Calculated properties

[r2SCAN-D4//ωB97X-D3(BJ)] pre-reaction complex of the gas-phase protolysis HfCl4 + CH3OH → Hf(CH3O)Cl3 + HCl, singlet (remark: not checked against measurements): enthalpy relative to the separated reactants at 298 K = -78.2 kJ mol⁻¹
[r2SCAN with HSE06 band edges] zinc-blende GaAs, C_Ga defect (remark: such peaks were too low in GaN; this method missed its lab check on levels): emission maximum assuming radiative hole capture by a center of charge 0 = 0.78 eV
[HSE06 on r2SCAN+rVV10 geometries] layered hexagonal (held flat) AlN with Sc on 33.3% of the cation sites, clamped to the wurtzite phase's (0001) plane at 0% biaxial strain, one quasi-random Al32Sc16N48 cell (remark: not checked against measurements): relative energy with respect to the wurtzite film = 227.4 meV per formula unit
[rev-vdW-DF2 on r2SCAN+rVV10 geometries] amorphous SiO_x (x = 1.5) in a supercell of composition Si44O66, reaction Si-O + HF → Si-F + H-O of one molecule with one Si-O bond, at the bond with the lowest transition state found (remark: barely checked against measurements; the glass is a bond-switching model; probably about 0.2 eV too low, to judge by coupled cluster on molecules): transition-state energy above the molecule's lowest state beside the bond = 0.71 eV
[r2SCAN] α-quartz SiO2 [P3221], Cr_Si defect, net spin 2 μB at charge 0 and 3 μB at charge -1 (remark: from an extrapolated curve; such barriers missed their lab check, and real ones can be far lower): classical activation energy for electron capture at charge 0, from the CC diagram = 0.15 eV, classical barrier to hole trapping by the defect in charge state -1, from configuration-coordinate curves = 1.67 eV
[r2SCAN ΔSCF on r2SCAN+rVV10 geometries] pristine α-Al2O3(0001), N atom (bonded to H, C and Si, and to Al of the surface; one of 2 alike) of intact adsorbed SiH2(NHtBu)2, coverage 0.73 per nm² (remark: not checked against measurements; partly dissociated, with a bond stretched by over 18%; a bond of the surface opens): core-level N 1s binding-energy shift (relative to N bonded to H, C and Si in gaseous SiH2(NHtBu)2) = -0.11 eV, initial-state part of the N 1s shift (relative to N bonded to H, C and Si in gaseous SiH2(NHtBu)2) = 0.85 eV, final-state (screening) part of the N 1s shift (relative to N bonded to H, C and Si in gaseous SiH2(NHtBu)2) = -0.96 eV
[r2SCAN with HSE06 band edges] MgAl2O4 spinel [Fd-3m], C_Mg defect (remark: such peaks were too low in GaN): emission maximum assuming radiative hole capture by a center of charge 0 = 2.02 eV
[rev-vdW-DF2//r2SCAN+rVV10] bare (10-10) face of hexagonal wurtzite ZnO, ligand transfer O* + SO2Cl2 → O-SO2Cl* + Cl*, which hands Cl to a top Zn atom (originally bonded to 3 O), 1.34 nm² cell (remark: not checked against measurements): activation energy from the adsorbed state = 0.37 eV, transition-state energy relative to the separated reactants = -0.21 eV, energy barrier for the back reaction = 2.42 eV, overall barrier height, max(Ej − Ei) for state j after state i = 0.37 eV
[r2SCAN on PBEsol geometries] NiSi [Pnma], randomly located nickel vacancy defects (V_Ni), 12.0 per 100 lattice sites, or 24% of the Ni sites (remark: a cell changed shape, which a film might not allow): electronic density of states at the Fermi energy, N(EF) = 0.28 states/(eV atom)
[PBEsol ΔSCF on HSE06 geometries] SiO2 on Si(001) under 1.5% biaxial tension, Si atom (bonded to 4 O at 1.62 to 1.64 Å; 5.4 Å from the defect's centre; 4.0 Å into the amorphous SiO2 from the interface) at interstitial H (charge +1; 4.7 Å into the amorphous SiO2 from the interface) in a stack (remark: atoms' shifts narrowly missed their lab check; one small model of the interface; the frozen core made Si's shifts 12% too large in test molecules): Si 2p core-level shift (CLS) referenced to the same atom in the defect-free cell = 0.48 eV, ΔEB^initial(Si 2p) vs. the same atom without the defect = 0.49 eV, final-state relaxation contribution to the Si 2p BE shift vs. the same atom with no defect = -0.01 eV
[ωB97X-D3(BJ)] gaseous TaOI2⁺, singlet, cation of: diiodooxotantalum: harmonic normal-mode frequency no. 1 of 6 counted from the lowest = 59 cm^-1, harmonic normal-mode frequency no. 2 of 6 counted from the lowest = 153 cm^-1, harmonic normal-mode frequency no. 3 of 6 counted from the lowest = 204 cm^-1, harmonic normal-mode frequency no. 4 of 6 counted from the lowest = 249 cm^-1, harmonic normal-mode frequency no. 5 of 6 counted from the lowest = 287 cm^-1, harmonic normal-mode frequency no. 6 of 6 counted from the lowest = 1088 cm^-1
[PBE0-D3(BJ)/SMD//B3LYP-D4 with no outer waters] ligand-exchange equilibrium [SnF2(OH)2(H2O)2] + HF ⇌ [SnF3(OH)(H2O)2] + H2O in water (remark: not checked against measurements, and ωB97M-V/SMD's mean absolute error on binding constants is 8.1 log units): decadic logarithm of Keq at 25 °C = 5.9
[ωB97M-V/SMD//B3LYP-D4] the aqueous cleavage of the Si-O bond of Si(CH3)3-OSi(OH)3 (a cluster model of a silylated oxide or low-k film) by water (helped by NH3), 3 further explicit waters, etchant at 1 mol/L, direct path with no adduct (remark: this method missed its lab check): G_rel of the reactant complex (RC) at 25 °C, with the infinitely separated reactants set to zero = 17.0 kJ mol⁻¹, Gibbs energy of the transition state relative to the separated reactants (Si-O forms, Si-O breaks and H transfer, 25 °C) = 89.9 kJ/mol, relative free energy of the product complex (PC) at 25 °C, with the sum of the isolated reactants set to zero = 27.6 kJ mol⁻¹
[a collision-limit estimate on PBE0-D3(BJ)] gas-phase reaction Sc(dmap)3 → Sc(dmap)2 + dmap, dmap: 1-dimethylamino-2-propoxo (remark: not checked against measurements; the functionals disagree widely): upper bound on log10(k∞/s⁻¹) at 200 °C = -31.3, upper bound on log10(k∞/s⁻¹) at 300 °C = -22.0, upper bound on log10(k∞/s⁻¹) at 400 °C = -15.5
[a collision-limit estimate on r2SCAN-D4//PBE0-D3(BJ)] gas-phase reaction AlMe2(iPr) → AlMe2 + iPr (remark: not checked against measurements): upper bound on log10(k∞/s⁻¹) at 200 °C = -10.7, upper bound on log10(k∞/s⁻¹) at 300 °C = -5.6, upper bound on log10(k∞/s⁻¹) at 400 °C = -2.0
[ωB97M-V//r2SCAN+rVV10] RuCp2 adsorbed on Si(111), with one H on each top Si atom, coverage 0.87 per nm², intact (remark: not checked against measurements): E_slab+ads − E_slab − E_ads,free = -0.49 eV
[PBE0-D3(BJ)] gas-phase reaction ZnMe(OiPr) → ZnMe(OH) + propene: magnitude of the imaginary frequency at the transition state = 1712 cm^-1, breaking C-H bond length in the transition state = 1.488 angstrom, breaking O-C bond length in the transition state = 1.758 angstrom, O-H distance of the forming bond at the TS = 1.172 angstrom
[PBE0-D3(BJ)//ωB97X-D3(BJ)] gas-phase silylation Ti(N(CH3)2)3Cp + SiH4 → Ti(N(CH3)2)3(SiH3) + CpH (remark: not checked against measurements): activation enthalpy ΔH‡ at 298 K for the singlet pathway from isolated reactants = 210.4 kJ mol⁻¹
[harmonic transition-state theory on RPBE//rev-vdW-DF2] transfer of one hydrogen atom from adsorbed Mo(NH)Br2 to the Mo/N-terminated β-Mo2N(001) surface to leave adsorbed MoNBr2 (remark: a lower path, on which other bonds change too, may exist): log10(kf/s⁻¹) at 200 °C = 1.8, log10(kf/s⁻¹) at 300 °C = 4.0, log10(kf/s⁻¹) at 400 °C = 5.5, log10 of the backward rate constant in site⁻¹ s⁻¹ at 300 °C and unit coverages = -0.7
[harmonic transition-state theory on r2SCAN+rVV10//rev-vdW-DF2] surface reaction acac(ads) + O(ads) → CH3C(O)CHC(CH2)O(ads) + OH(ads) on Pt(111), acac: acetylacetonate (remark: the same calculation in rev-vdW-DF2 missed its lab check on barriers; the barrier may be too low, as DFT didn't follow the whole path): log₁₀(k1/s⁻¹), forward step, per site with θ = 1 for each adsorbed reactant, T = 200 °C = 3.6, log₁₀(k1/s⁻¹), forward step, per site with θ = 1 for each adsorbed reactant, T = 300 °C = 5.3, log₁₀(k1/s⁻¹), forward step, per site with θ = 1 for each adsorbed reactant, T = 400 °C = 6.4, log10 of the backward rate constant in site⁻¹ s⁻¹ at 300 °C and unit coverages = 2.4
[r2SCAN] HfZrO4 [Pc], interstitial H next to interstitial O, polar orthorhombic phase, Hf and Zr in alternate (001) planes, charge +1, at a 3-fold site of O, C1 symmetry, local vibrational mode: the highest of 4, mainly a stretch of O-H: Δω_harm (H→D at the defect) = -987.6 cm^-1, harmonic frequency ratio r = ω(H)/ω(D) for deuterium substitution of the defect's hydrogen = 1.375, Δω_harm (¹⁶O → ¹⁸O at an O site 0.97 Å from the defect H) = -11.4 cm^-1
[r2SCAN] amorphous In-Ga-Zn oxide (In:Ga:Zn = 1:3:2), O atom (bonded to 1 In, 1 Ga and 2 Zn at 1.94 to 2.19 Å) (the lower in coupling of 2 such), defect-free, quenched sample 3 (remark: such values missed their lab check; a learned potential made the glass): ¹⁷O NMR quadrupolar coupling parameter C_Q = 1.45 MHz, η (EFG) = 0.78
[DD-RSH-CAM] h-BN, Pd_i defect (remark: a lower state may be missing; this method missed its lab check on levels): zero-phonon line energy E_ZPL for capture of an electron by the defect with charge +1 = 4.32 eV, Franck–Condon shift for electron capture at charge +1 = 0.57 eV, mean energy of the phonons coupled to electron capture by a center of charge +1 = 103 meV, classical barrier height Eb for radiationless electron capture at defect charge +1 = 6.17 eV, luminescence band maximum for radiative capture of an electron by the defect with charge +1 = 3.75 eV, FWHM at 300 K of the luminescence from electron capture by a centre of charge +1 = 0.58 eV
[RPBE//rev-vdW-DF2] SiFI2* → SiFI* + I* on the Si-terminated NbSi2(10-12) surface (remark: the saddle has no imaginary mode on a rigid slab; the barrier may be too low, as DFT didn't follow the whole path): energy barrier for the surface reaction from the adsorbed initial state = 0.31 eV